Calculated properties

## orthorhombic (Pca2_1) Hf0.5Zr0.5O2(001) ferroelectric capacitor with W(110) electrodes at zero bias, film of 8 cation layers, cation-ordered alloy, lattice-matched bcc W, sharp interfaces and one domain, cubic fluorite as the P = 0 reference, first metal plane of the top electrode made of Pt, P down, away from the top interface
r2SCAN+rVV10 results
remark: not checked against measurements; an electrode reconstructed
out-of-plane electric field Ez inside the film (negative if antiparallel to P): -1.1 MV/cm

## a shorted capacitor of polar (Pca21) Hf0.5Zr0.5O2 (001) between Mo(110) electrodes, 8 cation planes thick, ordered alloy, bcc Mo strained to fit the film, abrupt single-domain model, polarization counted from cubic fluorite, with Mo in place of all the outermost cations and 1 O added for each outermost cation at its top interface, polarized toward the top interface
LDA on r2SCAN+rVV10 geometries results
remark: not checked against measurements
out-of-plane electric field Ez inside the film (negative if antiparallel to P): 3.5 MV/cm